trigonal SnSi$_2$Ge$_3$ [P3m1], -1% uniaxial strain parallel to [0001]
functional: LDA
lattice constant a: 4.025 Å
unit-cell edge length c: 9.764 Å
ρ: 4.761 g/cm3
avg. NN distance r$_{NN}$: 2.403 Å
minimum first-shell coordination distance d$_{min}$ of Ge: 2.352 Å
distance from germanium to the furthest atom in its first coordination sphere: 2.599 Å

monoclinic Cd$_2$Hg$_2$STe$_3$ [Pm], biaxially strained by +2.4% in the (100) plane
functional: Stillinger-Weber (force field)
V/N: 32.0 A^3/atom

monoclinic TaWMo$_2$Se$_8$ [Cm], +2.25% uniaxial strain parallel to [001]
functional: PBE+D3(BJ)
lattice constant a: 25.85 Å
b: 3.303 Å
unit-cell edge length c: 5.883 Å
ρ: 8.069 g/cm3
avg. NN distance r$_{NN}$: 2.545 Å
minimum first-shell coordination distance d$_{min}$ of Mo: 2.537 Å

monoclinic NbMoGe$_2$Si$_2$ [Pm], biaxially strained by +0.75% in the (001) plane
functional: PBE
V/N: 15.9 A^3/atom

MgCd3Te4 [Amm2]
functional: PET-MAD-S 1.6 (machine-learned potential)
V/N: 34.8 A^3/atom

rock-salt LiCl, +1.6% [001] uniaxial strain, lateral dimensions fixed
functional: PBEsol
avg. NN distance r$_{NN}$: 2.531 Å
minimum first-shell coordination distance d$_{min}$ of Cl: 2.531 Å
distance from chlorine to the furthest atom in its first coordination sphere: 2.571 Å

V2Sn2S7Se [P3m1]
functional: LDA
net magnetic moment μ: 0.17 μB/atom

hexagonal GdIr$_3$B$_4$ [P6$_3$/m]
functional: PBE+U
lattice constant a: 7.758 Å
unit-cell edge length c: 3.560 Å